Formula; Symmetry; System; Method; Remark; Result
ordered Al0.25Ga0.75As0.25Sb0.75; P3m1; -1% biaxial strain in the (0001) plane; r²SCAN; -; strain normal to the (0001) plane 0.385 %
ordered TiMnNiGa0.5Al0.5; P-4m2; -; PET-OMat-S (machine-learned potential); -; lowest optical phonon at the zone centre (negative if imaginary) 159.7 cm⁻¹
W3Au; Pm-3n; -; r²SCAN; -; volume 16.0 Å³ per atom
NbV2Sn6 intermetallic; C222; -; r²SCAN; -; "density of states within about 0.2 eV of the Fermi level 0.275 states/eV per atom; spin polarisation near the Fermi level -61.39 %; largest spin moment on one atom 1.757 μB"
CdSn2S3 (cadmium tin sulfide); Cmmm; -; HSE; -; density of states within about 0.4 eV of the Fermi level 0.082 states/eV per atom
Zr8OsRu intermetallic; P-1; +1.6% uniaxial strain along [001]; r²SCAN; -; "lattice constant a 5.822 Å; lattice constant b 5.822 Å; lattice constant c 6.728 Å; density 8.111 g/cm³; mean distance to the nearest neighbour 2.830 Å; shortest distance from Os to its first shell of neighbours 2.827 Å"
Ba3Y4O9 (barium yttrium oxide); R3; +2.4% biaxial strain in the (0001) plane; PET-MAD-S 1.6 (machine-learned potential); -; volume 17.7 Å³ per atom
PbHgSe2; Pmc21; -; SCAN0; -; "onset of strong absorption (10 per μm) 2.781 eV; reflectance at 589 nm 24.29 %; refractive index at 589 nm 2.943; extinction coefficient at 589 nm 0.000; refractive index at 193 nm 1.485; extinction coefficient at 193 nm 1.837"
Li2NbF6 (lithium niobium fluoride); P-31m; -; GGA-PBEsol; -; "elastic constant C33 109.7 GPa; elastic constant C44 44.17 GPa; Poisson's ratio (Hill average) 0.264; longitudinal speed of sound in a polycrystal 5.273 km/s; transverse speed of sound in a polycrystal 2.985 km/s; elastic Debye temperature 447.1 K"
Ba2ScBiZr2O9; Cmmm; -; MACE-MPA-0 (machine-learned potential); without LO-TO splitting; top optical phonon 736 cm⁻¹
Ag2Se (silver selenide); Pn-3m; -; SOGGA11; -; bulk modulus 22 GPa
TaAsSe; P4/nmm; -; GGA-PBEsol; -; lowest optical phonon at the zone centre (negative if imaginary) 65.73 cm⁻¹
CoIn3Sb3 (cobalt indium antimonide); Fmm2; -; PET-OMat-S (machine-learned potential); -; volume 24.3 Å³ per atom
Cl; Cmce; at 3 GPa; LDA; -; lowest optical phonon at the zone centre (negative if imaginary) 48.39 cm⁻¹
Zn6CTeCl6; P4/mmm; -; GGA-PBEsol; -; energy of formation -0.38 eV per atom
Sn2VTe4; P-1; -; GGA-PBEsol; -; volume 28.3 Å³ per atom
PbSnMgTe3 (lead tin magnesium telluride); Imm2; +1% biaxial strain in the (100) plane; HSE; -; "longest distance from Sn to its first shell of neighbours 3.305 Å; strain normal to the (100) plane -0.642 %"
Ni2Ga2Se5 (nickel gallium selenide); P-3m1; -; HSE; -; calculated band gap 0.00 eV
rhombohedral UCdO4; -; -; DD-RSH-CAM; -; calculated band gap 4.53 eV
IrAsTe; Pmn21; -; MACE-MPA-0 (machine-learned potential); without LO-TO splitting; top optical phonon 231 cm⁻¹
ordered Sr0.5Ca0.5IrAl3; Amm2; -; PET-OMat-S (machine-learned potential); without LO-TO splitting; top optical phonon 348 cm⁻¹
V8Au intermetallic; I4/mmm; +2% uniaxial strain along [001], other dimensions held; r²SCAN; doubtful; energy relative to the unstrained cell 4.529 meV/atom
Zr4V5 intermetallic; I4/mmm; spins ferromagnetic; GGA-PBEsol; doubtful; largest spin moment on one atom 0.374 μB
LiAgAlInS4; I-4; +0.75% shear strain between [001] and [100]; HSE; -; mean electron mass 0.29 electron masses